At the r2SCAN+rVV10 with HSE06 band edges level, a bilayer with PbO on top of PbFI (remark: this method failed a lab check: barrier for holes) shows a valence band discontinuity ΔE$_v$ (positive if higher in PbFI) of -1.63 eV.
According to r2SCAN+rVV10 with HSE06 band edges, Pnma Nd2S3(100) on Fd-3m Ge(100) (remark: 4f levels left out) has a valence band discontinuity ΔE$_v$ (positive if higher in Nd$_2$S$_3$) of -1.70 eV and a conduction band discontinuity ΔE$_c$ (positive if higher in Nd$_2$S$_3$) of -0.944 eV.
According to r2SCAN+rVV10 with HSE06 band edges, P63/mmc C(0001) on P63/mmc GaSe(0001) (remark: this method failed a lab check: a barrier's change between two metals on one substrate) has a φ$_{Bn}$ of 0.904 eV and a φ$_{Bp}$ of 0.889 eV.
According to r2SCAN+rVV10 with HSE06 band edges, C2/c LuNbO4(110) on Cmc21 Ge2ON2(100) has a valence band discontinuity ΔE$_v$ (positive if higher in LuNbO$_4$) of -0.487 eV and a conduction band discontinuity ΔE$_c$ (positive if higher in LuNbO$_4$) of 0.257 eV.